Computed values

Formula; Symmetry; Case; Method; Na interstitial migration barrier (MLIP) [eV]
KNaTiF6; P4/nmm, No. 129; ion: Na, by: interstitial; the learned potential PET-MAD (on structures that it relaxed and DFT didn't); 0.54